Calculated properties

crystal & space group & theory & remark & ΔE$_f$ [eV/atom] \\
\hline
CrMo$_2$CN$_2$ & P-6m2 & r2SCAN+rVV10 & - & -0.4 \\
CaY$_8$ & I4/mmm & r2SCAN & - & 0.1 \\
Sc5Co4Ga & P4/mmm & LDA & doubtful: it includes the strain energy of another functional's geometry & -0.4 \\
WMoSi$_2$C$_4$ & P3m1 & MACE-MPA-0 (machine-learned potential) & - & 0.1 \\